r2SCAN predicts that BaSbAsBi in Cm has an enthalpy of formation of -0.6 eV atom⁻¹.
vdW-DF3-opt2 gives Al4Ru5Ta in P4/mmm (remark: doubtful: it includes the strain energy of another functional's geometry) an enthalpy of formation of -0.6 eV atom⁻¹.
LDA gives ZnHg2MgS4 in I-42m an enthalpy of formation of -0.7 eV atom⁻¹.
HSE06 gives AuAgSr2AsPO8 in Amm2 an enthalpy of formation of -1.9 eV atom⁻¹.